{"formula": "amorphous HfO2 bearing 6.7 OH groups per square nanometer", "case": "intact adsorbed SiBr4, θ = 0.84 nm⁻²", "xc": "r²SCAN on r²SCAN+rVV10 geometries", "remark": "one small patch, and a learned potential made the glass; at best metastable, as a reacted form is lower", "vacuum-level shift upon adsorption (vs. the adsorbate-free surface) [eV]": 1.49}